Computed values

At the r²SCAN+rVV10 level, an inhibitor layer of butylphosphonic acid (bound by BuPO3H2 + OH* → PC4H10O3* + H2O) on amorphous SiO2 surface with an OH density of 4.1 nm⁻² (0.7 molecules per nm² in a 1.45 nm² surface cell) (remark: one patch of a glass that a learned potential made; the reference surface relaxed to a lower form; the slab has a lower form) shows a highest occupied state of the slab referenced to the vacuum level of -7.89 eV and a slab CBM position on the absolute (vacuum) energy scale of -1.56 eV.
According to rev-vdW-DF2, the reaction MoCp(NO)* → Mo(Cp)* + NO* on Mo(110) (remark: this method missed its lab check; only an estimate, as no saddle converged) has an activation energy (Ea) relative to the adsorbed reactant state of 1.00 eV.
At the LAK on r²SCAN geometries level, an O atom (bonded to 3 In and 1 Ga at 1.89 to 2.26 Å) in amorphous InGaZnO4 of low density (5.53 g/cm³) (defect-free, quenched sample 3) (remark: such values missed their lab check; a learned potential made the glass) shows a C_Q(¹⁷O) of 2.03 MHz.
According to r²SCAN, a free-standing 0.23 nm thick (10-10) film of Ru [P63/mmc] (2 atomic layers, both faces Ru-terminated and cut 0.78 Å above the next layer, 300 K, current along [0001]) (remark: not checked against measurements; the relaxation wasn't fully converged; magnetic here, unlike the bulk, perhaps spuriously) has a ballistic electrical conductance per unit width with a rigid -0.2 eV shift of the Fermi level of 5.02 G₀/nm, a ballistic electrical conductance per unit width with a rigid -0.1 eV shift of the Fermi level of 5.24 G₀/nm, a ballistic electrical conductance per unit width with a rigid +0.1 eV shift of the Fermi level of 4.94 G₀/nm and a ballistic electrical conductance per unit width with a rigid +0.2 eV shift of the Fermi level of 5.22 G₀/nm.
According to r²SCAN+rVV10, SF4 adsorbed on fluorinated monoclinic HfO2(-111), with 18.3 F per nm² (coverage 0.76 per nm², intact) (remark: partly dissociated, with a bond stretched by over 18%; the surface is metastable, as it has a lower form; at best metastable, as a reacted form is lower in r2SCAN+rVV10; a bond of the surface opens) has a q_ads (Bader, net) of 0.08 e and a shift in the local vacuum level above the surface upon adsorption of -0.94 eV.
At the HSE06 on r²SCAN geometries (VASP) level, B on Si's site at the extrinsic stacking fault on (111) in Si [Fd-3m] (charge 0, with its carrier, as in a heavily doped crystal) (remark: not checked against measurements; the cell has little or no gap) shows a segregation energy at the site closest to the fault plane (negative = bound) of -0.049 eV.
At the RPBE ΔSCF on r²SCAN+rVV10 geometries level, an O atom (bonded to S, and to Al of the surface) of intact adsorbed SO2 on bare NiAl(110) (coverage 1.08 per nm²) (remark: its lab check passed, but had no case like this) shows an O 1s binding energy (referenced to the Fermi level, calibrated to one measured line) of 530.89 eV.